Calculated properties

1. amorphous InGaZnO4 generated with a cooling rate of 3 K/ps, Zn atom (bonded to 4 O; 3.78 Å from the defect) at an O vacancy holding one H (charge -1; as H on metal; the missing O was bonded to 2 In and 1 Ga; nearest metals Ga at 1.5 Å, In at 1.8 Å, In at 2.3 Å, Zn at 3.1 Å and Zn at 3.2 Å): HSE06 on r2SCAN geometries (remark: such values missed their lab check; a learned potential made the glass; it may ionize in a larger cell; metals trap two of the electrons, and in HSE06 such forms are almost never as stable as charge +1) ⁶⁷Zn C_Q -11.9 MHz